DFT results

At the DFT-PBEsol level, ordered YTa₀.₅Nb₀.₅O₄ (space group C2) (-1.5% uniaxial strain along [001]) shows a hole effective mass (harmonic mean over directions) of 1.914 m0, a strain energy per atom of 2.158 meV/atom and a σ_uniaxial (tensile > 0) of -3.817 GPa.